With rev-vdW-DF2, we obtain for MoCl4 on Al-precovered Mo(321) (5.4 Al/nm²) (A = 1.11 nm²) (remark: this method missed its lab check on clean surfaces; it may split as it lands) an adsorption energy E_ads (negative = bound) of -4.63 eV.
Calculations on Si2H6 adsorbed on Rh(111) precovered with 9.9 F per nm² (1.01 nm² cell) with rev-vdW-DF2 (remark: this method missed its lab check on clean surfaces; it may split as it lands) yield an adsorption energy E_ads (negative = bound) of -2.14 eV.
Calculations on NbF5 on Si-precovered (13.7 nm⁻²), Si-terminated NbSi2(10-12) (A = 1.53 nm²) with r2SCAN+rVV10//rev-vdW-DF2 (remark: the same calculation in rev-vdW-DF2 missed its lab check on clean surfaces; a ligand has nearly left the adsorbed molecule; the layer has a lower arrangement that the search missed) yield an adsorption energy E_ads (negative = bound) of -1.10 eV and a ΔE_ads relative to the clean surface (positive = weaker adsorption) of -0.08 eV.
With r2SCAN+rVV10, we obtain for acetylacetone (enol) adsorbed on GaN(0001), with three Cl for every four top Ga atoms (coverage 0.95 per nm², intact) (remark: not checked against measurements; the slab has an unscreened polarization field) an adsorption energy (negative if bound) of -0.48 eV.
With rev-vdW-DF2, we obtain for SiH3CH3 adsorbed on Si-terminated IrSi(011) (axes b < a < c) precovered with 2.5 CH2CHCH2 per nm² (A = 1.57 nm²) (remark: this method missed its lab check on clean surfaces) an adsorption energy E_ads (negative = bound) of -0.30 eV.
Calculations on SiH4 on O-precovered Ru(10-15) (8.9 O/nm²) (A = 1.35 nm²) with r2SCAN+rVV10//rev-vdW-DF2 (remark: the same calculation in rev-vdW-DF2 missed its lab check on clean surfaces; the layer rearranges into a higher form than its reference, and a lower one may exist; it may split as it lands; the search may have missed a lower arrangement of the layer) yield an adsorption energy E_ads (negative = bound) of -1.52 eV.
With RPBE//rev-vdW-DF2, we obtain for Ir(CH2CHCH2)(CO)3 adsorbed on Ir(111) precovered with 5.6 CO per nm² (1.61 nm² cell) (remark: the same calculation in rev-vdW-DF2 missed its lab check on clean surfaces; a bond is so stretched that an adsorbate may be little more than its pieces; a ligand is bound by another atom than usual; an adsorbed state may be short-lived) an adsorption energy E_ads (negative = bound) of -0.48 eV.
Calculations on SiH2(NEt2)2 adsorbed on fluorinated rutile SnO2(110), with 4.7 terminal F and 4.7 bridging F per nm² (coverage 0.58 per nm², intact) with RPBE-D3//r2SCAN+rVV10 (remark: not checked against measurements; the gap nearly closes, so it's sensitive to the cell and method; depends on the slab's thickness; at best metastable, as a reacted form is lower in r2SCAN+rVV10) yield an adsorption energy (negative if bound) of -1.91 eV.